formula; case; functional; remark; result; measured
beta-brass (CuZn); -; RPBE; -; length of lattice vector a 3.001 Å; a = 2.94 Å (β-brass, CsCl type, 298 K)
layered hexagonal AlN doped with 8.33 cat% Gd, held flat; clamped to the wurtzite phase's (0001) plane at 0% biaxial strain, one quasi-random Al44Gd4N48 cell; GGA-PBEsol; not checked against measurements; "unit-cell dimension a 3.176 Å; c lattice parameter 4.541 Å"; -
layered hexagonal (held flat) GaN with Yb on 4.17% of the cation sites; stress-free, one quasi-random Ga46Yb2N48 cell; LDA; not checked against measurements; "unit-cell dimension a 3.306 Å; c lattice parameter 4.660 Å"; -
calcium and titanium co-doped zinc blende GaN, 4.17 at.% Ca and 4.17 at.% Ti on the cation sublattice; stress-free, one quasi-random Ga44Ca2Ti2N48 cell; GGA-PBEsol; not checked against measurements; unit-cell dimension a 4.531 Å; -